Simulation summary

N2H4 on Mo(110) precovered with 0.5 ML O in threefold hollow sites, (2×1) cell, not dissociated, surface concentration 0.89E14 cm-2 by rev-vdW-DF2 -> shortest N-Mo bond length between adsorbate and surface 2.30 angstrom